r²SCAN gives an O atom (bonded to 2 In and 1 Ga; to 3 In and 1 Ga without the defect; 2.91 Å from the defect) at interstitial H (charge -1; as a hydroxyl; nearest metals Zn at 2.4 Å, Ga at 2.6 Å, In at 2.6 Å, In at 2.9 Å and Zn at 3.2 Å) in a-InGaZnO4 (remark: such values missed their lab check; a learned potential made the glass; it may ionize in a larger cell; metals trap two of the electrons, and in HSE06 such forms are almost never as stable as charge +1; includes a lasting rearrangement of the glass) an oxygen-17 quadrupolar coupling C_Q of 4.35 MHz and an asymmetry parameter η of the electric field gradient tensor of 0.52.